Calculated properties

At the DFT-LDA level, bct Sn in I4/mmm shows a DOS near E_F (about ±0.4 eV) of 0.532 states/eV per atom. According to DFT (PBEsol), W_Ta^× (site 2 of 2) in Ta2WC3 in P2_1/m (24-atom supercell) has a DOS near E_F (about ±0.4 eV) of 0.396 states/eV per atom. According to r²SCAN+rVV10, Ga_Ge (next to 3 C and 1 Ge) in Ge2SiC in Cm (25% Ga doping) has a DOS near E_F (about ±0.4 eV) of 0.117 states/eV per atom. According to DFT (PBE), dhcp Al in P63/mmc (remark: doubtful) has a DOS near E_F (about ±0.4 eV) of 0.452 states/eV per atom. According to DFT-LDA, CaCdSn in P31m has a DOS near E_F (about ±0.4 eV) of 0.160 states/eV per atom. At the DFT (PBEsol) level, Pd2Al3 in C2/m (under -1.5% of biaxial strain in the (11-20) plane) shows a DOS near E_F (about ±0.4 eV) of 0.249 states/eV per atom. According to LAK, Mo substituting for W in TaW in Cmmm (12.5% Mo) has a DOS near E_F (about ±0.4 eV) of 0.703 states/eV per atom. According to DFT (PBE), Al substituting for Si (site 3 of 6) in Si6Ge5Sn in P3m1 (16.7% Al) has a DOS near E_F (about ±0.4 eV) of 0.147 states/eV per atom. According to DFT-LDA, fcc K has a DOS near E_F (about ±0.4 eV) of 0.686 states/eV per atom, an unscreened plasma energy averaged over polarisation directions of 4.810 eV and a ρ × λ (directional average) of 18.78 10⁻¹⁶ Ω m². When K (Im-3m) is measured, the plasma energy is 3.9 eV. According to DFT (PBE), V_Se^× (site 5 of 5) in HfZr4Se10 in R-3m (45-atom supercell) has a DOS near E_F (about ±0.4 eV) of 0.358 states/eV per atom. At the DFT (r2SCAN) level, a neutral Hf-on-Zr antisite in HfZr in P-6m2 (36-atom cell) shows a DOS near E_F (about ±0.4 eV) of 0.860 states/eV per atom. According to DFT (PBE), CdZrNi2In in Cmmm (remark: doubtful: the average over energy may be far from the value at the Fermi level itself, and can even change the other way) has a DOS near E_F (about ±0.4 eV) of 0.609 states/eV per atom. At the DFT (PBE) level, Fe2CoPt2Ni3 in C2/m shows a DOS near E_F (about ±0.4 eV) of 0.877 states/eV per atom, a spin polarisation of the electronic states near the Fermi level of -55.29 % and a largest atomic spin magnetic moment of 2.954 μB. According to SCAN, TaNbN2 in P321 (remark: doubtful) has a DOS near E_F (about ±0.4 eV) of 0.120 states/eV per atom. At the PBE+D3 level, Si4CGe3 in Amm2 shows a DOS near E_F (about ±0.4 eV) of 0.144 states/eV per atom. According to DFT (PBEsol), Hf_La in La3Al in Pm-3m (1/24 substitution) has a DOS near E_F (about ±0.4 eV) of 1.110 states/eV per atom.